DFT results

According to DFT-HSE06, the nitrogen dangling bond (two silicon neighbors) with added fluorine close to the interface between Si₃N₄ and (001) silicon (distance from interface 2 into the amorphous Si₃N₄: 0.6 Å) (remark: one site in one model; the site was built around H, so may be tight; a lower structure may be missing; not checked against measurements) has a binding energy (positive if bound) relative to interstitial F 4.5 Å into the amorphous Si3N4 (Fermi level at the VBM of Si) of -1.74 eV, a binding energy (positive if bound) relative to interstitial F 4.5 Å into the amorphous Si3N4 (Fermi level at mid-gap of Si) of -2.87 eV and a binding energy (positive if bound) relative to interstitial F 4.5 Å into the amorphous Si3N4 (Fermi level at the CBM of Si) of -4.00 eV.